DFT results

formula & symmetry & theory & result \\
\hline
SrMn₂O₄ & Pbcm, no. 57 & r2SCAN+U & mean Bader basin volume V_Bader of Sr 14.9 Å³; mean Bader basin volume V_Bader of Mn 8.8 Å³; mean Bader basin volume V_Bader of O 12.8 Å³ \\
ScIr₄Al₃ & P4/mmm, no. 123 & r²SCAN & free-carrier plasma frequency 3.29 eV; RMS Fermi velocity 5.79 ×10⁵ m/s; bulk resistivity × electron mean free path 30.4 ×10⁻¹⁶ Ω m²; minimum plasma energy ħω_p 3.13 eV; maximum plasma frequency 3.37 eV; resistivity scaling figure of merit ρλ for the best axis 26.1 ×10⁻¹⁶ Ω m² \\
CuFeCrO₄ & P4₁22, no. 91 & r2SCAN+U & nearest-neighbour Cu–O distance 1.95 Å; nearest-neighbour Cr–O distance 1.98 Å; nearest-neighbour Fe–O distance 2.01 Å \\
Na₃BiNp₂Se₆ & C2/m, no. 12 & r2SCAN+rVV10 & largest magnetic moment from the spin density integrated over an atomic sphere 3.74 μB \\
Cs₂Rb₃InI₆ & C2/m, no. 12 & r2SCAN+rVV10 & theoretical electronic band gap 3.76 eV \\
LaY₇Sc₂ & Immm, no. 71 & r²SCAN & volume dependence of the magnetic moment, ∂ln m/∂ln V 2.17; bulk modulus 37.5 GPa \\
SrCuTeF & P4/nmm, no. 129 & GW (G₀W₀@r2SCAN) & quasiparticle renormalization factor Z at the VBM 0.75; renormalisation factor Z at the conduction-band minimum 0.79 \\
MnAg₇ & Fm-3m, no. 225 & r²SCAN & volume dependence of the magnetic moment, ∂ln m/∂ln V 0.24; bulk modulus 101 GPa \\